DFT results

transition-state theory on optB88-vdW//r2SCAN+rVV10 (no better than guessing on published processes) run on bare Ru(0001) versus amorphous TiO2 with 4.1 OH per nm², initial uptake of tetrakis(dimethylamido)titanium after the inhibitor (dimethylamino)trimethylsilane (100 Pa; a full layer wherever it stays), precursor at 10 Pa (remark: r2SCAN+rVV10 missed its lab check on sticking probabilities; first steps on ideal surfaces, not a film's selectivity; one patch of a glass that a learned potential made; the limits are for a further step that takes 1 s or no time; this approach missed its lab check on selectivity; uptake on Ru(0001) may be too high; uptake on TiO2 is rough) finished: lower limit of log10 of the uptake rate on Ru(0001) over that on TiO2 (150 °C) = 13.0, lower limit of log10 of the uptake rate on Ru(0001) over that on TiO2 (250 °C) = 10.6, lower limit of log10 of the uptake rate on Ru(0001) over that on TiO2 (350 °C) = 9.0, upper limit of log10 of the uptake rate on Ru(0001) over that on TiO2 (150 °C) = 18.6, upper limit of log10 of the uptake rate on Ru(0001) over that on TiO2 (250 °C) = 15.2, upper limit of log10 of the uptake rate on Ru(0001) over that on TiO2 (350 °C) = 12.9